Task: estimate the rev-vdW-DF2 result for the reaction dmap* → CH3CHCH2N(CH3)CH3* + O* on Al/Cu-terminated θ-CuAl2(101) (dmap: 1-dimethylamino-2-propoxide) (remark: this method missed its lab check; the barrier may be too low, as DFT didn't follow the whole path).
Answer: activation barrier from the adsorbed reactant 1.14 eV

Task: estimate the ωB97M-V/SMD//B3LYP-D4 result for Si-Ge bond breaking by NH2O⁻(aq) in SiGe modeled as a Si(OH)3-GeH3 cluster (3 further explicit waters, etchant at 1 mol/L, associative path) (remark: this method missed its lab check; ωB97M-V's barriers for Ge and SiGe are far above those from measured etch rates).
Answer: gas-phase electronic part of the Gibbs energy barrier at 25 °C 34.8 kJ/mol, continuum solvation part of the Gibbs energy barrier at 25 °C 0.3 kJ/mol, zero-point part of the Gibbs energy barrier at 25 °C 1.0 kJ/mol, thermal enthalpy part of the Gibbs energy barrier at 25 °C -4.3 kJ/mol and entropic (-TΔS) part of the Gibbs energy barrier at 25 °C 9.8 kJ/mol

Q: What does PBEsol on HSE06 geometries give for Mn on Ga's site next to interstitial F in wurtzite GaN in P63mc (charge +2, spin 1/2, about Cs symmetry) (remark: may be spin-contaminated)?
A: The net spin on all the F atoms is -0.02 electrons, the net spin on all the Ga atoms is 0.05 electrons, the net spin on all the Mn atoms is 0.95 electrons and the net spin on all the N atoms is 0.01 electrons.

Q: What does r²SCAN give for an O atom (bonded to 1 In and 3 Zn; 3.34 Å from the defect) at interstitial H (charge -1; as a hydroxyl; nearest metals In at 2.2 Å, Zn at 2.3 Å, Zn at 2.3 Å, Zn at 2.5 Å and Zn at 2.8 Å) in non-crystalline In-Zn oxide of metal composition In:Zn = 1:1 (remark: such values missed their lab check; a learned potential made the glass; it may ionize in a larger cell; metals trap two of the electrons, and in HSE06 such forms are almost never as stable as charge +1)?
A: The quadrupole coupling C_Q of ¹⁷O is 2.64 MHz and the field-gradient asymmetry η is 0.23.